DFT results

[PET-OMat-S+D3(BJ) (machine-learned potential)] ordered K2NaAs0.5P0.5 (No. 187): softest optical mode frequency at q = 0 (negative if unstable) = 60.26 1/cm
[DFT-HSE06] NiPtAl2 (No. 123): softest optical mode frequency at q = 0 (negative if unstable) = 94.73 1/cm
[rVV10] Fe2Ga2S5 (P-3m1), +2.4% uniaxial strain along [11-20], other dimensions held (remark: not the ground state): softest optical mode frequency at q = 0 (negative if unstable) = 30.89 1/cm
[DFT-HSE06] Sr2GaNbO6 (No. 87): softest optical mode frequency at q = 0 (negative if unstable) = 13.56 1/cm